Simulation summary

crystal & symmetry & system & experimental value & method & result \\
\hline
wurtzite MgO & P63mc & - & MgO (rock-salt, Fm-3m): band gap 7.8 eV (approximate) & LDA & calculated bandgap energy 3.5 eV \\
Na2YTe2F & Cmmm & - & - & PBE & heat of formation -1.7 eV per atom \\
rhombohedral MgPb$_3$S$_4$ & R$\bar{3}$m, rhombohedral & - & - & PBEsol & heat of formation -0.7 eV per atom \\
rhombohedral GaInO$_3$ & R3c, rhombohedral & (0001) in-plane biaxial strain of +1.6% & - & PET-MAD-S 1.6 (machine-learned potential) & strain energy E$_s$ 7.187 meV atom⁻¹; average in-plane stress (σ$_{xx}$ + σ$_{yy}$)/2 (tensile > 0) 6.455 GPa \\
Sc3InN4 & Pm-3m & - & - & PET-MAD-S 1.6 (machine-learned potential) & bulk modulus 197 GPa \\
Al2In2BiAs2Sb & Pmm2 & -1% uniaxial strain along [010] & - & PET-OMat-S (machine-learned potential) & V/N 30 Å^3/atom \\
TiMo3N4 & P-6m2 & - & - & PBEsol & Fermi-level density of states 0.459 states/eV per atom; Hill-averaged shear modulus G$_H$ 229.0 GPa; VRH-averaged elastic modulus E 565.1 GPa; C11 612.4 GPa; C12 197.8 GPa; C13 206.3 GPa \\
tetragonal ordered Ba$_{0.5}$Sr$_{0.5}$F$_2$ & P4/nmm, tetragonal & (001) in-plane biaxial strain of +0.5% & - & LDA & calculated bandgap energy 6.7 eV \\
hexagonal AgAl & P$\bar{6}$m2, hexagonal & (0001) in-plane biaxial strain of +1.6% & - & LDA & lattice strain Δd/d$_0$ of the (0001) planes -1.544 % \\
orthorhombic SiTi & Cmmm, orthorhombic & (010) in-plane biaxial strain of -1% & - & PBEsol & maximum distance from Si to its first-shell neighbors 2.808 angstrom; lattice strain Δd/d$_0$ of the (010) planes 1.405 % \\
Fe6Co6PtNi & P4mm & -1.5% uniaxial strain along [100] & - & PBE & V/N 12 Å^3/atom \\
alpha-SSn & - & (100) in-plane biaxial strain of -1.2% & - & rVV10 & lowest zone-centre optic mode frequency (negative when imaginary) 34.65 cm^-1 \\